First-principles data

When cubic Ce3IrI3 (I4132) is calculated with r2SCAN+rVV10, the formation energy per atom is -1.31 eV per atom. When monoclinic LiCaNpO5 (C2/c) is calculated with DFT (r2SCAN), the formation energy per atom is -2.81 eV per atom. When Pb3MnBr8 (C222) is calculated with r2SCAN+U+rVV10, the formation energy per atom is -1.05 eV per atom. When rhombohedral TlAg2RhF6 (R-3) is calculated with DFT (r2SCAN), the formation energy per atom is -1.60 eV per atom. When PdTeICl (P-1) is calculated with r2SCAN+rVV10, the formation energy per atom is -0.47 eV per atom. We ran DFT (r2SCAN) on tetragonal TlAgSrF6 (P42nm) and found that its formation energy per atom is -2.52 eV per atom. We ran DFT (r2SCAN) on cubic Sr2GaTiO6 (Fm-3m) and found that its formation energy per atom is -2.83 eV per atom. When orthorhombic LaZnInSe3 (Cmcm) is calculated with r2SCAN+rVV10, the formation energy per atom is -1.25 eV per atom. When BaRu4Sn6 (I-42m) is calculated with DFT (r2SCAN), the formation energy per atom is -0.25 eV per atom. We ran r2SCAN+rVV10 on triclinic BaAg2SiTeSe3 (P1) and found that its formation energy per atom is -0.83 eV per atom. We ran DFT (r2SCAN) on trigonal K3Cu2RhF9 (P-3m1) and found that its formation energy per atom is -2.31 eV per atom. We ran DFT (r2SCAN) on tetragonal ScPd2Pt5 (I4/mmm) and found that its formation energy per atom is -0.58 eV per atom. We ran r2SCAN+U+rVV10 on Fr3Mn2Cl8 (C2/m) and found that its formation energy per atom is -1.79 eV per atom. When Hf2MnRh (P4/mmm) is calculated with DFT (r2SCAN), the formation energy per atom is -0.54 eV per atom. We ran DFT (r2SCAN) on tetragonal La2Rh3IrGa4 (P-4m2) and found that its formation energy per atom is -0.88 eV per atom. We ran DFT (r2SCAN) on hexagonal Zr5ZnSi3 (P63/mcm) and found that its formation energy per atom is -0.74 eV per atom.